First-principles data

Calculations on chalcopyrite InLiS2 with DFT (PBEsol) yield a hole mass (harmonic mean over directions) of 0.607 m_e.
Calculations on α-AgGaO2 in R-3m with WC (remark: doubtful) yield a hole mass (harmonic mean over directions) of 0.687 m_e.
Calculations on CsTlPdSe2 in Imm2 with DFT (LDA) (remark: doubtful) yield a hole mass (harmonic mean over directions) of 1.073 m_e.
With DFT (r2SCAN), we obtain for AlScAgLiS4 in I-4 a hole mass (harmonic mean over directions) of 1.968 m_e, a shear modulus (Hill average) of 15.54 GPa, a Young's modulus (Hill average) of 42.35 GPa, an elastic constant C11 of 64.90 GPa and an elastic constant C12 of 45.62 GPa.
With DFT (r2SCAN), we obtain for β-TaNO in P21/c (remark: doubtful) a hole mass (harmonic mean over directions) of 1.235 m_e.
With GLLB-SC, we obtain for Mo2ZrO8 in P-3m1 a hole mass (harmonic mean over directions) of 4.627 m_e.
With DFT (LDA), we obtain for YScGe2O7 in C2 a hole mass (harmonic mean over directions) of 1.879 m_e.
Calculations on Be4CsAs3 in P4/mmm (under uniaxial strain of -3% in the [001] direction) with PBEsol+D3 yield a hole mass (harmonic mean over directions) of 0.231 m_e, an energy relative to the unstrained cell of 3.618 meV/atom and a uniaxial stress, positive in tension of -2.123 GPa.
With TPSS, we obtain for BaFBr in P4/nmm (cell parameters taken from BaFCl) a hole mass (harmonic mean over directions) of 1.016 m_e.
Calculations on Cd2AuAg3O8 in P-1 with DFT (r2SCAN) (remark: doubtful) yield a hole mass (harmonic mean over directions) of 3.911 m_e.
Calculations on Pb5S2SeTe2 in I4mm (+3% biaxial strain in (110), no Poisson relaxation) with AK13 yield a hole mass (harmonic mean over directions) of 0.338 m_e.
Calculations on Tl2CaSe2O8 in R-3m with DFT (r2SCAN) yield a hole mass (harmonic mean over directions) of 1.865 m_e.
With DFT (PBEsol), we obtain for Pb4CdS5 in I4/mmm a hole mass (harmonic mean over directions) of 0.200 m_e.
Calculations on Zn4Pb4Se7Te in P3m1 with BLYP yield a hole mass (harmonic mean over directions) of 1.235 m_e.
Calculations on CsK3S2 in P-4m2 (on the lattice of CsRb3S2) with DFT (PBEsol) yield a hole mass (harmonic mean over directions) of 2.400 m_e, a shear modulus (Hill average) of 5.78 GPa, a Young's modulus (Hill average) of 14.93 GPa, an elastic constant C11 of 20.44 GPa and an elastic constant C12 of 10.72 GPa.
With TASK, we obtain for ScMgNO in Pbcm (at a pressure of 4.5 GPa) (remark: doubtful) a hole mass (harmonic mean over directions) of 0.508 m_e.